Computed values

Q: What does DFT (r2SCAN) give for the (001) surface of LaRh2Ge2 [I4/mmm] (ending in half a plane of La over Ge)?
A: The γ_surf is 1.20 J/m².

Q: What does r²SCAN+rVV10 with HSE06 band edges give for interstitial Se in Li2SnSe3 [#9] (in the growth that favours it most)?
A: The ΔE_f(q = +2) with the Fermi energy at the VBM is -0.06 eV, the ΔE_f(q = +1) with the Fermi energy at the VBM is 0.49 eV, the ΔE_f(q = 0) with the Fermi energy at the VBM is 1.27 eV, the ΔE_f(q = -1) with the Fermi energy at the VBM is 3.55 eV and the ΔE_f(q = -2) with the Fermi energy at the VBM is 5.54 eV.

Task: estimate the DFT (r2SCAN) result for U4Tc7Si6 [#229].
Answer: magnetic moment 0.16 μB per atom

Task: estimate the DFT (r2SCAN) result for the FeCo2Al3(103) surface [#123] (FeCo2Al3 termination above FeCo2Al3).
Answer: m_loc of the uppermost Co sites 1.13 μB and m_loc of the uppermost Fe sites 2.64 μB

Task: estimate the hybrid DFT (HSE06) result for the CuAu-ordered In0.5Al0.5As(112) surface (As termination above InAl, from the bulk band edges).
Answer: electron affinity (EA) 3.87 eV

Q: What does r²SCAN+rVV10 give for the LiEuSb(101) surface [#62] (Sb termination above 2 Eu)?
A: The γ_surf is 0.85 J/m².

Q: What does hybrid DFT (HSE06) give for the CrMoF6(10-14) surface [#148] (F termination above F and CrMoF2, from the bulk band edges)?
A: The electron affinity (EA) is 3.69 eV.

Q: What does DFT (r2SCAN) give for the (110) surface of GdBe13 [Fm-3c] (ending in half a plane of GdBe over Be)?
A: The γ_surf is 2.52 J/m².

Q: What does r²SCAN with HSE06 band edges give for a N substitutional on O in gamma-YDS [#14] (site 2a at 0 0 0)?
A: The E(0/1+) - E_VBM is 1.35 eV, the E_CBM - E(0/1+) is 5.37 eV, the E(1-/0) - E_VBM is 2.78 eV and the E_CBM - E(1-/0) is 3.94 eV.

Q: What does hybrid DFT (HSE06) give for the (010) surface of YAl3N4 [Cm] (ending in YAl3N4 over YAl3N4, from the bulk band edges)?
A: The ionization potential (IP) is 4.50 eV.

Q: What does r²SCAN with HSE06 band edges give for a P substitutional on Si in fresnoite (Ba2TiSi2O8) (remark: further charges may be stable)?
A: The unpaired electron number in the q = +1 state is 0.00, the unpaired electron number in the q = 0 state is 1 and the unpaired electron number in the q = -1 state is 0.00.

Task: estimate the DFT (r2SCAN) result for an isolated Pd solute atom in cubic SrNbO3 (remark: it replaces Sr; with a chemical potential of -1.44 eV for the replaced atom).
Answer: ΔH_sol (elemental solute reference) 3.25 eV